GaP [R-3m, No. 166] by GGA-PBE -> lattice constant a 3.883 Å, c lattice constant 19.30 Å, ρ_calc 3.982 g/cm3, average nearest-neighbour interatomic distance 2.310 Å, shortest nearest-neighbor distance 2.216 Å [expt.: GaP (F-43m): density = 4.133 g/cm³ (single crystal)]